Simulation summary

compound & space group & system & theory & remark & result \\
\hline
monoclinic HfO2 & P21/c & Lu on Hf's site next to S on O's site, charge -1, on the O site with 3 Hf at 2.04 to 2.14 Å, atom: Hf with 6 O at 2.05 to 2.28 Å and 1 S at 2.37 Å, 2.4 Å from the defect & DFT-r2SCAN & - & Bader charge of Hf (ground state) 2.54 e; change in the Bader charge of Hf (from the perfect crystal) -0.12 e \\
interstitial H near the interface of pseudomorphic Si on Si0.75Ge0.25(001) & - & 2.7 Å into the Si0.75Ge0.25 from interface 1, bonded to 2 Si at charge +1, bonded to 1 Si at charge -1 & DFT-HSE06 & one site in one model; a metastable level; this method missed its lab check & vertical level above valence band of Si0.75Ge0.25 (charge +1 to 0) 0.77 eV; relaxation energy after the vertical transition (charge +1 to 0) 0.05 eV; vertical level above valence band of Si0.75Ge0.25 (charge 0 to +1) 0.68 eV; relaxation energy after the vertical transition (charge 0 to +1) 0.05 eV; mass-weighted displacement ΔQ between the charge states (+1/0) 0.8 amu^½ Å \\
rocksalt PbSe & - & boron interstitial defect, Δμi = 0 for all elements, relative to the elemental phases & rev-vdW-DF2 with HSE06 band edges & a lower state may be missing; not checked against measurements & formation energy with Fermi level in mid gap 2.60 eV; most stable charge with Fermi level in mid gap 3 e \\
Si(100)-(2×1), with one H on each dimer atom, after adding 5.1 HCl per nm² & - & one impact of a neutral 25 eV Ar atom, vertical incidence, aimed 0.1 Å from the highest Si, line passing 1.65 Å from an Cl at z = +1.1 Å and 0.10 Å from an Si at z = 0 (z up from the top), slab 0 K, at the projectile's peak force & PBEsol on r²SCAN geometries & not checked against measurements; one trajectory, not a mean & potential energy (relative to the slab at rest and the projectile far away) 12.44 eV \\
SiCl4 adsorbate on tetragonal MoSi2(112) (Si termination) precovered with C6H6 at 1.8 nm⁻² & - & simulation cell of 1.65 nm² in the surface plane & optB88-vdW//rev-vdW-DF2 & the same calculation in rev-vdW-DF2 missed its lab check on clean surfaces & adsorption energy (negative if bound) -0.72 eV \\
bare W(110) slab & - & surface W atom (bonded to 10 W, and to C of the adsorbate; 0.1 Å above the adsorbate-free surface's top heavy atom; one of 3 alike) beside the adsorbed product of the step Co(C5H5)(CO)* → Co(C5H5)* + CO* (earlier: CoCp(CO)2 dissociates at its bond to CO), adsorbate coverage of 0.88 per nm² & PBEsol ΔSCF on r²SCAN+rVV10 geometries & its lab check passed, but had no case like this; the product may have lower forms & core-level W 4f7/2 binding energy (from the Fermi level, calibrated to one measured line) 31.20 eV; core-level W 4f7/2 binding-energy shift (relative to the substrate's own line) -0.19 eV \\
adsorbed O2 on a bare monoclinic WO3 (001) surface & - & intact molecule, surface coverage 0.92 nm^-2 & ωB97M-V//r²SCAN+rVV10 & not checked against measurements & adsorption energy (negative if bound) -0.25 eV \\
reaction AlH3(N(CH3)3)* → AlH2(N(CH3)3)* + H* on Al-terminated Al3Ti(110) precovered with 7.1 Br per nm² & - & simulation cell of 1.4 nm² in the surface plane & harmonic transition-state theory on RPBE//rev-vdW-DF2 & the layer has a lower arrangement that the search missed; the surface itself rearranges; the layer rearranges into a higher form than its reference, and a lower one may exist; the search may have missed a lower arrangement of the layer; may include a further rebuilding of the surface; may be too fast, as any rise to the separated fragments isn't counted & log10 of the reaction probability per collision from the gas (300 °C, if the layer doesn't block it) -12.4 \\
zinc-blende GaP & F-43m & N on P's site next to Si on Ga's site, charge -1, Cs symmetry, local vibrational mode: the 2nd highest of 8 & PBEsol at r²SCAN's lattice & - & harmonic wavenumber (64-site cell, one k-point) 568 cm-1 \\
gallium zinc oxide (amorphous, 1 Ga per 5 Zn) & - & Zn atom (with a share of the trapped electrons; neighbours O at 1.96 and 1.98 Å; nearest metal Zn at 2.35 Å; 3.87 Å from the defect) at interstitial H (charge -1; as a hydroxyl; nearest metals Zn at 2.4 Å, Zn at 2.5 Å, Zn at 2.6 Å, Zn at 2.6 Å and Zn at 2.8 Å) & LAK on r²SCAN geometries & such values missed their lab check; a learned potential made the glass; it may ionize in a larger cell; metals trap two of the electrons, and in HSE06 such forms are almost never as stable as charge +1; includes a lasting rearrangement of the glass & quadrupole coupling C_Q of ⁶⁷Zn 43.2 MHz; field-gradient asymmetry η 0.18 \\
β-Ga2O3 & - & complex of a chlorine-on-oxygen substitution and a beryllium-on-gallium substitution, charge +1, spin 1/2, on the Ga site with 4 O at a mean 1.84 Å and the O site with 3 Ga at a mean 1.91 Å, about C1 symmetry, nucleus: Be with 3 O at 1.57 to 1.68 Å and 1 Cl at 2.15 Å, part of the defect, 1.68 Å from the atom with the most spin & PBEsol on HSE06 geometries & - & isotropic ⁹Be hyperfine coupling a 2.12 MHz; axial ⁹Be hyperfine coupling b (A∥ = a + 2b) -0.84 MHz; quadrupole coupling eQVzz/h of ⁹Be 1.40 MHz; net spin on the atom (in its Voronoi cell) -0.004 electrons \\
O vacancy near the interface of SiO2 on the polar faces of Al0.25Ga0.75N & - & 5.9 Å into the amorphous SiO2 from interface 1, the metal face, (0001), of Al0.25Ga0.75N against SiO2, total charge 0, reaction: among the atoms of Si-Si + a free H atom, a step that forms Si-H & LC-ωPBE & one path at one site in one model; the start was held apart, and is no minimum; not checked against measurements & reaction energy (final less initial state) -3.35 eV \\
the reaction SiHCl3* → SiHCl2* + Cl* on Si-terminated CoSi2(111) precovered with 1.3 iPr-amd per nm² & - & 1.49 nm² cell, iPr-amd: N,N'-diisopropylacetamidinate & harmonic transition-state theory on RPBE//rev-vdW-DF2 & the reactant is unbound in this method, so this means little & log10 of the forward rate constant in s⁻¹ (200 °C) -10.3; log10 of the forward rate constant in s⁻¹ (300 °C) -6.4; log10 of the forward rate constant in s⁻¹ (400 °C) -3.7 \\
Bi-doped Σ3 (111)[1-10] symmetric tilt grain boundary in bcc Mo & - & Mo-site substitution at the site of greatest compression, GB area per solute 0.69 nm² & DFT-r2SCAN & this method missed its lab check & segregation energy from a substitutional site in bulk Mo (negative if bound) -0.53 eV \\
HfZrO4 & P21 & palladium-on-hafnium substitution, ordered phase of the alloy & DFT-r2SCAN & - & distance from the Pd atom to its nearest neighbour, O (charge +1) 1.98 Å; displacement of the Pd atom from the lattice site (charge +1) 0.34 Å; distance from the Pd atom to its nearest neighbour, O (charge -3) 2.11 Å; displacement of the Pd atom from the lattice site (charge -3) 0.45 Å; distance from the Pd atom to its nearest neighbour, O (charge -4) 2.05 Å; displacement of the Pd atom from the lattice site (charge -4) 1.18 Å \\
NiSi & Pnma & pair of oxygen atoms substituting for nickel in off-center positions, MnP type structure, 96-site supercell, 4.72 Å apart, on lattice sites 2.69 Å apart, sharing no host neighbours, each O beside 3 Si & PBEsol on rescaled r²SCAN geometries & not checked against measurements; may include binding to the vacancy beside O & binding energy (positive if they attract) -0.075 eV \\